{"formula": "reaction MoF6(g) + SiHCl3(g) → Mo(SiCl3)F5(g) + HF(g)", "xc": "r2SCAN-D4//ωB97X-D3(BJ)", "remark": "not checked against measurements", "molar reaction enthalpy ΔrH at T = 298 K [kJ mol⁻¹]": 116.8}